DFT-r2SCAN run on interstitial H in amorphous In-Ga-Sn-Zn oxide (In:Ga:Sn:Zn = 2:1:1:2), mean over O sites bonded to 2 In + 2 Zn (remark: a learned potential made the glass; not checked against measurements) finished: energy referenced to the average over O sites, charge +1 = -0.12 eV
DFT-r2SCAN run on interstitial H in a non-crystalline In-Sn-Zn mixed oxide (In:Sn:Zn = 3:1:2 by moles of metal), mean over O sites bonded to 1 In + 2 Sn + 1 Zn (remark: a learned potential made the glass; not checked against measurements) finished: energy referenced to the average over O sites, charge +1 = 0.43 eV